Bi2 Ge1 Te4 (space group R-3m), nanosheet, layer count 2 / rVV10 / E_vac − E_CBM: 4.46 eV
(110) chalcopyrite MgSnAs₂ surface, 8.6 Å thick layer / HSE06@PBE / E_vac − E_CBM: 4.05 eV
(100) t-zirconium dioxide surface, 8.9 Å thick layer / GGA-PBEsol / mean nearest-neighbour distance: 2.047 Å / distance between the top and bottom atomic planes of the slab: 7.287 Å / shortest interatomic distance: 2.005 Å
LaNbO4 (space group I41/a) / GGA-PBE / a: 5.435 Å / cell parameter along the c axis: 11.75 Å
Pd2GeSi (space group Pmn21), (100) surface, 3.5 Å film / GGA-PBEsol / work function Φ: 4.77 eV
Mg5 O6 Zn1 (space group P2/m), neutral missing Mg atom (v_Mg) (site 2 of 3), 24-atom supercell / GGA-PBE / mean radial displacement of the defect's first coordination shell (positive outward): 0.111 Å / max. displacement of host atoms: 0.122 Å
Nb1 O4 W1 (space group Cmmm), N-for-O substitution (N_O) (next to 1 Nb and 2 W), 25% N substitution / GGA-PBEsol / a: 6.906 Å / b: 6.897 Å / cell parameter along the c axis: 2.884 Å / mean dopant–neighbour distance over the 3 closest atoms: 1.986 Å / per-atom volume change ΔV/V0: 1.003 %
PtSTe (space group P63mc), sheet, 5 layers / PBE+D3(BJ) / mean nearest-neighbour distance: 2.561 Å / geometric thickness (center to center of the outermost atoms): 24.74 Å / average interlayer distance d: 5.431 Å
calcium cyanamide (CaCN₂) (space group R-3m), neutral C on the N site (C_N), 32-atom supercell / GGA-PBE / mean radial displacement of the defect's first coordination shell (positive outward): 0.107 Å / max. displacement of host atoms: 0.114 Å
Cd1 Cu2 O4 Sn1 (space group C2/m) / MACE-MPA-0 (machine-learned potential) / volume: 14.7 Å³ per atom
(0001) Ag1 Ti3 surface (space group P6₃/mmc), 4.8 Å thick layer / PET-OMAD-S (machine-learned potential) / surface formation energy: 1.75 J/m²
(11-20) As4 Cd1 S1 Y4 surface (space group R3m), 4.5 Å thick layer / LDA / E_vac − E_CBM: 4.10 eV
Sc2AlN3 (space group P2/m) / GGA-PBE / calculated largest gap near EF: 0.407 eV / calculated electronic gap between occupied and empty levels: 0.407 eV
GaSc2InN4 (space group P1) / GGA-PBE / ρ_calc: 4.834 g/cc / mean nearest-neighbour distance: 2.049 Å / a: 6.420 Å / b: 6.460 Å / cell parameter along the c axis: 6.930 Å / In–neighbour distance averaged over the 4 closest atoms: 2.179 Å
diamond-cubic Ge (space group Fd-3m), (001) surface, 4.3 Å film, hydrogen-capped / LDA / E_surf with the bulk solid and H₂ molecules as reference states: 0.261 J/m²
Cd1 Mg2 O4 Zn1 (space group R-3m) / PBE+D3(BJ) (remark: doubtful) / directionally averaged hole effective mass (harmonic mean): 1.159 m_e